Pt4SeS3 [#221]; DFT-r2SCAN (remark: doubtful: the cell and its end members may not have kept one structure); energy of mixing from PtS and PtSe in the Fm-3m structure: 25.86 meV/atom
Pt4Se3S [#221]; DFT-r2SCAN (remark: doubtful: the cell and its end members may not have kept one structure); energy of mixing from PtS and PtSe in the Fm-3m structure: 23.11 meV/atom